| Compound | Symmetry | Case | Functional | Result |
|---|---|---|---|---|
| orthorhombic Zr2PbBaO6 | Pmm2 | under biaxial strain of +2% in the (001) plane | PW91 | V/N 15.5 Å^3/atom |
| rhombohedral ordered In0.5Al1.5O3 | R32 | under biaxial strain of +1% in the (0001) plane | DFT-PBEsol | E_strained − E_unstrained 2.755 meV atom⁻¹; average in-plane stress (σxx + σyy)/2 (tensile > 0) 4.792 GPa |